When I_S (site 6 of 6) in Mo3ReS6Te2 (P1, #1) (1 in 12) is calculated with HSE06+D3(BJ) (remark: doubtful: a missing or small moment may come from starting with too little spin, or none), the DOS within ~0.4 eV of EF is 0.181 states/eV per atom. We ran sX-LDA on the (010) surface of BeHgZnTe3 (Imm2, #44) (6.4 Å film) and found that its VBM depth below vacuum is 5.48 eV.